Simulation summary

Within harmonic transition-state theory on r²SCAN+rVV10//rev-vdW-DF2, the C2H4 + O → CH2CH + OH reaction with all species adsorbed on Ir(211) (remark: the same calculation in rev-vdW-DF2 missed its lab check on barriers) is found to have a log10 of the forward rate constant in s⁻¹ (200 °C, per site at unit coverages) of -4.0, a log10 of the forward rate constant in s⁻¹ (300 °C, per site at unit coverages) of -0.9, a log10 of the forward rate constant in s⁻¹ (400 °C, per site at unit coverages) of 1.2 and a log10 of the backward rate constant in s⁻¹ (300 °C, per site at unit coverages) of -2.4.
the CH2C(CH)N + O → CHC(CH)N + OH reaction with all species adsorbed on Mo(111) was studied in harmonic transition-state theory on r²SCAN+rVV10//rev-vdW-DF2 (remark: the same calculation in rev-vdW-DF2 missed its lab check on barriers), where its log10 of the forward rate constant in s⁻¹ (200 °C, per site at unit coverages) equals -3.7, its log10 of the forward rate constant in s⁻¹ (300 °C, per site at unit coverages) equals -0.8, its log10 of the forward rate constant in s⁻¹ (400 °C, per site at unit coverages) equals 1.3 and its log10 of the backward rate constant in s⁻¹ (300 °C, per site at unit coverages) equals 2.3.